Calculated properties

* Th3AuC (Cmcm): r2SCAN meta-GGA volume per atom 24.7 Å^3/atom
* (110) CoSn surface (P2_13): r2SCAN meta-GGA surface energy σ 0.80 J/m2